Calculated properties

Within PBE+rVV10L, silver replacing titanium in Nb1 Ru2 Ti1 (space group P4/mmm, no. 123) (under +1% of biaxial strain in the (001) plane, 25% Ag) (remark: doubtful) is found to have a near-Fermi-level density of states (DOS, window half-width ≈ 0.4 eV) of 0.495 states/eV per atom.
Within SevenNet-0+D3(BJ) (machine-learned potential), a neutral selenium-on-tellurium antisite in ordered MoSe₁.₅Te₀.₅ (space group P3m1, no. 156) (under -1.5% of biaxial strain in the (0001) plane, 24-atom cell, from the pure elements) is found to have an energy of formation of -0.95 eV.
Within PET-OMat-S (machine-learned potential), Zn3CdAs8 (space group C222) is found to have a heat of formation of -0.06 eV/atom.
The (110) surface plane of silicon (Si) (13.6 Å film, hydrogen-capped) was studied in HSE, where its calculated minimum vertical band gap equals 1.586 eV. Experimentally, bulk Si (Fd-3m) has a smallest direct gap of 3.4 eV (300 K).
Within DFT-LDA, the (010) surface plane of ordered Hf₀.₅Zr₀.₅O₂ (space group Pc, no. 7) (15.1 Å film) is found to have an E_vac − E_CBM of 3.79 eV.
A neutral gallium vacancy defect (site 6 of 6) in As2 Ga3 P1 (space group P3m1, no. 156) (36-atom cell, from the pure elements) was studied in GGA-PBE, where its energy of formation equals 3.15 eV.
Heusler LiPd₂Ge was studied in r2SCAN+rVV10, where its near-Fermi-level density of states (DOS, window half-width ≈ 0.4 eV) equals 0.442 states/eV per atom.
Within HSE, a two-dimensional (2D) nanosheet of Bi1 I6 Sb1 is found to have an IP of 6.86 eV.